DFT results

D022 titanium trialuminide
functional: PBEsol+SOC
density of states within about 0.2 eV of the Fermi level: 0.437 states/eV per atom
mean Fermi velocity: 4.596 10⁵ m/s

monoclinic In2 Ni3 Sb2 (space group C2/m, monoclinic), biaxially strained by +3% in the (001) plane
functional: WC
density of states within about 0.2 eV of the Fermi level: 0.366 states/eV per atom

InAlSb2 (space group R-3m)
functional: GGA-PBEsol
density of states within about 0.2 eV of the Fermi level: 0.567 states/eV per atom
mean Fermi velocity: 7.978 10⁵ m/s

orthorhombic Au1 Li1 Ta2 (space group Pmmm, orthorhombic)
functional: GGA-PBE
density of states within about 0.2 eV of the Fermi level: 0.915 states/eV per atom
mean Fermi velocity: 3.950 10⁵ m/s

BaAl4 (space group I4/mmm), +4.5% biaxial strain in the (001) plane
functional: GGA-PBEsol
density of states within about 0.2 eV of the Fermi level: 0.342 states/eV per atom

tetragonal Bi1 Li1 (space group P4/mmm, tetragonal)
functional: LDA (VWN)+SOC
density of states within about 0.2 eV of the Fermi level: 0.331 states/eV per atom
mean Fermi velocity: 11.32 10⁵ m/s

tetragonal Au1 Bi1 Cs2 I6 (space group P4/mmm, tetragonal)
functional: GGA-PBEsol
remark: doubtful
density of states within about 0.2 eV of the Fermi level: 0.164 states/eV per atom

rhombohedral C1 Hf3 N3 Zr1 (space group R3m, rhombohedral)
functional: WC
density of states within about 0.2 eV of the Fermi level: 0.292 states/eV per atom